DFT results

Within ωB97M-V//ωB97X-D3(BJ), the gas-phase dissociation GeF2(NH2)2⁻ → GeF(NH2)2⁻ + F (remark: not checked against measurements) is found to have a dissociation energy (T = 0 K) of 3.53 eV.
gas-phase cleavage of the parent ion AsH<sub>2</sub>(NH<sub>2</sub>)⁺ into the fragment ion AsH(NH<sub>2</sub>)⁺ and atomic H was studied in ωB97M-V//ωB97X-D3(BJ) (remark: not checked against measurements), where its dissociation energy (T = 0 K) equals 1.56 eV.
Within ωB97M-V//ωB97X-D3(BJ), the gas-phase dissociation Hf(SiH3)4⁺ (rearranged) → Hf(SiH3)3⁺ (rearranged) + SiH3 (remark: not checked against measurements) is found to have a dissociation energy (T = 0 K) of 2.34 eV.
gas-phase cleavage of the parent ion WCl<sub>4</sub>⁺ into the fragment ion WCl<sub>3</sub>⁺ and atomic Cl was studied in ωB97M-V//ωB97X-D3(BJ) (remark: not checked against measurements; a ground state's spin is unsure), where its dissociation energy (T = 0 K) equals 3.86 eV.
the gas-phase dissociation tmeda⁺ → CH3NCH2CH2N(CH3)2 + CH3⁺ (parent molecule: tetramethylethylenediamine) was studied in ωB97M-V//ωB97X-D3(BJ) (remark: not checked against measurements), where its dissociation energy (T = 0 K) equals 5.81 eV.
Within ωB97M-V//ωB97X-D3(BJ), removal of a neutral OH fragment from HfO(OH)<sub>2</sub>⁺ in vacuum to leave HfO(OH)⁺ (remark: not checked against measurements) is found to have a dissociation energy (T = 0 K) of 3.35 eV.
Within ωB97M-V//ωB97X-D3(BJ), the gas-phase dissociation Zr(NCO)4⁺ → Zr(NCO)3 + NCO⁺ (remark: not checked against measurements) is found to have a dissociation energy (T = 0 K) of 6.11 eV.
the gas-phase dissociation Hf(EtCp)(NMe2)⁻ → Hf(EtCp) + NMe2⁻ was studied in ωB97M-V//ωB97X-D3(BJ) (remark: not checked against measurements), where its dissociation energy (T = 0 K) equals 3.65 eV.
the gas-phase dissociation SiF4(py)⁻ → SiF3(py) + F⁻ (py: pyridine) was studied in ωB97M-V//ωB97X-D3(BJ) (remark: not checked against measurements), where its dissociation energy (T = 0 K) equals 3.32 eV.
Within ωB97M-V//ωB97X-D3(BJ), the gas-phase dissociation Pt(CO)2(CNMe)⁺ → Pt(CO)2 + CNMe⁺ (CNMe: methyl isocyanide) (remark: not checked against measurements) is found to have a dissociation energy (T = 0 K) of 5.25 eV.
Within ωB97M-V//ωB97X-D3(BJ), the gas-phase dissociation NiF(acac)⁺ → NiF + acac⁺ (rearranged) (acac: acetylacetonato) (remark: not checked against measurements; a ground state's spin is unsure; spin-contaminated) is found to have a dissociation energy (T = 0 K) of 3.68 eV.
Within ωB97M-V//ωB97X-D3(BJ), the gas-phase dissociation GaMe2(CH2tBu)⁻ → GaMe2 + CH2tBu⁻ (remark: not checked against measurements; the ion is at best metastable) is found to have a dissociation energy (T = 0 K) of 2.90 eV.
the gas-phase dissociation SiH(NEt2)2⁻ → Si(NEt2)2 + H⁻ was studied in ωB97M-V//ωB97X-D3(BJ) (remark: not checked against measurements), where its dissociation energy (T = 0 K) equals 2.20 eV.
the gas-phase dissociation Ga(OH2)⁻ (in loosely held pieces) → Ga⁻ + H2O was studied in ωB97M-V//ωB97X-D3(BJ) (remark: not checked against measurements; an atom's spin-orbit lowering may be too small), where its dissociation energy (T = 0 K) equals 0.36 eV.
the gas-phase dissociation B(SH)3⁺ → B(SH)2 + SH⁺ was studied in ωB97M-V//ωB97X-D3(BJ) (remark: not checked against measurements), where its dissociation energy (T = 0 K) equals 5.12 eV.
the gas-phase dissociation InBr3(NHMe2)⁻ → InBr2(NHMe2)⁻ + Br was studied in ωB97M-V//ωB97X-D3(BJ) (remark: not checked against measurements), where its dissociation energy (T = 0 K) equals 2.26 eV.
removal of a neutral SiH<sub>3</sub> fragment from Sb(SiH<sub>3</sub>)<sub>3</sub>⁺ in vacuum to leave Sb(SiH<sub>3</sub>)<sub>2</sub>⁺ was studied in ωB97M-V//ωB97X-D3(BJ) (remark: not checked against measurements), where its dissociation energy (T = 0 K) equals 2.68 eV.
the gas-phase dissociation Co(CO)2(NO)(NCMe)⁺ → Co(CO)2(NCMe) + NO⁺ (NCMe: acetonitrile) was studied in ωB97M-V//ωB97X-D3(BJ) (remark: not checked against measurements; spin-contaminated), where its dissociation energy (T = 0 K) equals 4.63 eV.
the gas-phase fragmentation of InCl<sub>2</sub>I⁺ to I⁺ and neutral InCl<sub>2</sub> was studied in ωB97M-V//ωB97X-D3(BJ) (remark: not checked against measurements), where its dissociation energy (T = 0 K) equals 3.23 eV.
Within ωB97M-V//ωB97X-D3(BJ), the gas-phase fragmentation of C<sub>2</sub>H<sub>5</sub>⁺ to H⁺ and neutral CH<sub>3</sub>CH (parent molecule: ethyl radical) (remark: not checked against measurements; a ground state's spin is unsure) is found to have a dissociation energy (T = 0 K) of 10.05 eV.
Within ωB97M-V//ωB97X-D3(BJ), SiHBr⁻ formation by gas-phase elimination of atomic I from SiHBrI⁻ (remark: not checked against measurements) is found to have a dissociation energy (T = 0 K) of 3.28 eV.
Within ωB97M-V//ωB97X-D3(BJ), the gas-phase dissociation dmamp⁺ (rearranged) → CH2NMe2⁺ + Me2CO (parent molecule: 1-dimethylamino-2-methyl-2-propoxyl radical) (remark: not checked against measurements) is found to have a dissociation energy (T = 0 K) of 0.57 eV.
the gas-phase dissociation ZrCl2(OMe)⁻ → ZrCl(OMe) + Cl⁻ was studied in ωB97M-V//ωB97X-D3(BJ) (remark: not checked against measurements; a ground state's spin is unsure), where its dissociation energy (T = 0 K) equals 2.78 eV.
Within ωB97M-V//ωB97X-D3(BJ), the gas-phase dissociation CoEt(CO)3⁻ (rearranged) → Co(CO)3 + C2H5⁻ (remark: not checked against measurements; the double hybrid and the other functionals disagree) is found to have a dissociation energy (T = 0 K) of 3.14 eV.
the gas-phase dissociation SnCl(NMe2)⁻ → Sn(NMe2) + Cl⁻ was studied in ωB97M-V//ωB97X-D3(BJ) (remark: not checked against measurements), where its dissociation energy (T = 0 K) equals 1.43 eV.
Within ωB97M-V//ωB97X-D3(BJ), Si(CF<sub>3</sub>)Cl<sub>2</sub>⁻(g) → SiCl<sub>2</sub>(g) + CF<sub>3</sub>⁻(g) (remark: not checked against measurements) is found to have a dissociation energy (T = 0 K) of 2.94 eV.
Within ωB97M-V//ωB97X-D3(BJ), the gas-phase dissociation SnH(NMe2)2⁻ → Sn(NMe2)2⁻ + H (remark: not checked against measurements) is found to have a dissociation energy (T = 0 K) of 2.78 eV.
removal of a neutral NH<sub>2</sub> fragment from TaF<sub>3</sub>(NH<sub>2</sub>)⁺ in vacuum to leave TaF<sub>3</sub>⁺ was studied in ωB97M-V//ωB97X-D3(BJ) (remark: not checked against measurements), where its dissociation energy (T = 0 K) equals 5.15 eV.
loss of neutral OH from SnH<sub>2</sub>(OH)<sub>2</sub>⁻ to form SnH<sub>2</sub>(OH)⁻ in the gas phase was studied in ωB97M-V//ωB97X-D3(BJ) (remark: not checked against measurements), where its dissociation energy (T = 0 K) equals 2.05 eV.
Within ωB97M-V//ωB97X-D3(BJ), the gas-phase fragmentation of SnF<sub>3</sub>(NH<sub>2</sub>)⁺ to F⁺ and neutral SnF<sub>2</sub>(NH<sub>2</sub>) (remark: not checked against measurements) is found to have a dissociation energy (T = 0 K) of 11.59 eV.
the gas-phase dissociation BMe(OiPr)⁻ → B(OiPr) + CH3⁻ was studied in ωB97M-V//ωB97X-D3(BJ) (remark: not checked against measurements), where its dissociation energy (T = 0 K) equals 2.43 eV.
the gas-phase dissociation Nb(NtBu)⁺ → Nb + NtBu⁺ (rearranged) was studied in ωB97M-V//ωB97X-D3(BJ) (remark: not checked against measurements; unsure, as CCSD(T) disagrees), where its dissociation energy (T = 0 K) equals 4.78 eV.